[HSE06] CdBeTe₂ (space group Pmc2₁, orthorhombic): computed band gap = 2.31 eV
[r2SCAN] SrBiO₂(NO₃) (space group Cm, monoclinic): stiffness coefficient c11 = 116 GPa, stiffness coefficient c12 = 26.4 GPa, stiffness coefficient c13 = 23.0 GPa, stiffness coefficient c22 = 62.2 GPa, stiffness coefficient c23 = 33.5 GPa, stiffness coefficient c33 = 99.6 GPa
[r2SCAN+rVV10] Ba2OI2 (space group Ibam): incompressibility = 28 GPa
[r2SCAN] GaSbO₄ (space group I4₁md, tetragonal): n(Ga 4s) per atom summed over filled states = 0.5, centre of gravity of the occupied Ga 4s states with respect to the top of the valence band = -6.29 eV, n(Ga 4p) per atom summed over filled states = 0.7, centre of gravity of the occupied Ga 4p states with respect to the top of the valence band = -4.05 eV, n(Sb 5s) per atom summed over filled states = 0.7, centre of gravity of the occupied Sb 5s states with respect to the top of the valence band = -8.60 eV
[HSE06] NaSbO2 (space group C2/c): computed smallest valence-to-conduction band separation at the same k-point = 2.38 eV, computed fundamental gap including spin–orbit effects = 2.33 eV, computed lowest direct energy gap with spin–orbit effects = 2.39 eV
[r2SCAN] SrPdSn₂ (space group Cmcm, orthorhombic): energy width ΔE of the hyperbolic window = 0.00 eV, mean imaginary dielectric constant ε₂ due to interband transitions at wavelengths of 800 to 2500 nm = 20
[r2SCAN] CsAgRu₂O₈ (space group R-3, rhombohedral): formation energy per atom = -0.92 eV/atom
[r2SCAN] Ca4PdGe3 (space group Pmm2): wavelength of the reflectance dip = 410 nm, reflectivity at the dip = 38 %
[r2SCAN] Ti(SO₄)₂ (space group R3, rhombohedral): hole effective mass mh* in the (001) plane = 36 m0, effective hole mass along the crystallographic c axis = 8.9 m0
[HSE06] AuSO₄ (space group P-1, triclinic): computed smallest valence-to-conduction band separation at the same k-point = 1.20 eV, computed fundamental gap including spin–orbit effects = 1.09 eV, computed lowest direct energy gap with spin–orbit effects = 1.09 eV
[r2SCAN] AgAl (space group R-3m): Ag 4d projected DOS at the Fermi level (states/eV per Ag atom) = 0.037, Al 3p projected DOS at the Fermi level (states/eV per Al atom) = 0.26
[HSE06] MgRuPdSn (space group F-43m, cubic): computed band gap = 0.00 eV
[r2SCAN] Mg₁₄CoGa (space group Amm2, orthorhombic): formation energy per atom = 0.04 eV/atom
[HSE06] orthorhombic RhF₆: computed band gap = 2.80 eV
[r2SCAN] ScRhO3 (space group Cmcm): hull distance = 42 meV/atom, cohesive energy Ec = 5.93 eV/atom, volumetric mass density = 6.46 g cm⁻³
[r2SCAN] Cu7S4 (space group Pnma): Cu 3d projected DOS at the Fermi level (states/eV per Cu atom) = 0.31, S 3p projected DOS at the Fermi level (states/eV per S atom) = 0.48
[r2SCAN+rVV10] C₁₄H₁₆N₂O₂ (space group P2₁, monoclinic): electron effective mass along b = 3.0 m0, effective mass mn* for electrons 2° away from the a axis = 5.5 m0
[r2SCAN] NaLi₃U₂Se₆ (space group C2/m, monoclinic): (ρλ)_max (worst transport axis) = 716 ×10⁻¹⁶ Ω m², charge-current spin polarization Pj = 100 %
[r2SCAN+rVV10] Rb₃OI (space group P6₃/mmc, hexagonal): hull distance = 0.0 meV/atom, cohesive energy Ec = 2.75 eV/atom, volumetric mass density = 3.87 g cm⁻³, formation energy per atom including spin-orbit coupling = -1.389 eV/atom
[r2SCAN] TiTaAlC (space group P-3m1, trigonal): DOS at EF with SOC = 0.23 per eV per atom, spin-orbit-corrected cohesive energy E_coh = 6.55 eV/atom
[r2SCAN] Co₂CrGa Heusler alloy: volume dependence of the magnetic moment, ∂ln m/∂ln V = 0.61, bulk modulus under hydrostatic loading = 215 GPa
[r2SCAN] YAg2ScS4 (space group P2/m): energy spacing of the two uppermost valence bands = 0.16 eV
[r2SCAN] YbAl₂Si₂ (space group P-3m1, trigonal): 450 nm reflectance = 48 %, 550 nm reflectance = 40 %, 633 nm reflectance = 41 %, 650 nm reflectance = 41 %
[r2SCAN+rVV10 shifted to the HSE06 gap] HgC₄N₃H₅Cl₂ (space group P2₁/m, monoclinic): principal refractive index at 589 nm (17° from a) = 1.78, index of refraction along b at a wavelength of 589 nm = 1.96, refractive index at 589 nm at 11° to the c axis = 2.03
[HSE06] Ag3Mn(IO3)6 (space group P-1): computed band gap = 2.44 eV
[r2SCAN] CaY₅Mg₆ (space group Immm, orthorhombic): mean Ca Bader volume = 16.8 Å^3, mean Y Bader volume = 24.6 Å^3, mean Mg Bader volume = 33.2 Å^3
[r2SCAN] Pd₁₄AuZn (space group Amm2, orthorhombic): Pd 4d projected DOS at the Fermi level (states/eV per Pd atom) = 1.12, Au 5d projected DOS at the Fermi level (states/eV per Au atom) = 0.29, Zn 3d projected DOS at the Fermi level (states/eV per Zn atom) = 0.005
[r2SCAN+rVV10] C13H10NO2P (space group C2): volumetric mass density = 1.44 g cm⁻³
[r2SCAN + SOC] Cs2AlBSe4 (space group C2): SOC-induced valence-band spin splitting = 6 meV, conduction-band spin splitting Δc = 7 meV
[r2SCAN] CaYPd₄Sn₂ (space group P-6m2, hexagonal): DOS at EF with SOC = 0.49 per eV per atom
[r2SCAN] Ta₂Nb₂C₃ (space group C2/m, monoclinic): shear modulus = 157 GPa, Young's modulus = 394 GPa, lateral contraction ratio ν = 0.25, volumetric mass density = 11.1 g cm⁻³, bulk modulus under hydrostatic loading = 266 GPa, universal elastic anisotropy (AU) = 0.16
[r2SCAN] K₃CaMg₂H₉ (space group P-3m1, trigonal): me* (DOS) = 1.2 m0, effective density of states at the conduction band edge at 300 K = 3.5e+19 per cm³, energy separation between the two lowest conduction bands = 0.92 eV, hole effective mass = 2.9 m0, density-of-states mass md* for holes = 11 m0, effective density of states in the valence band at 300 K = 9.2e+20 per cm³